When an O atom (bonded to 2 In and 1 Ga; 3.14 Å from the defect) at interstitial H (charge -1; as H on metal; nearest metals In at 1.9 Å, In at 2.2 Å, Ga at 2.6 Å, Ga at 2.6 Å and Zn at 2.8 Å) in amorphous form of InGaZnO₄ is calculated with r²SCAN (remark: not checked against measurements; a learned potential made the glass; usually not the lowest form at this charge; without the cell's charged background, about 0.2 eV higher per unit of positive charge; with the core hole its sign may differ), the initial-state oxygen 1s core-electron binding energy minus its mean value in the film without defects is 0.18 eV and the O 1s binding energy shift without final-state effects, relative to the same atom in the absence of the defect is -0.07 eV.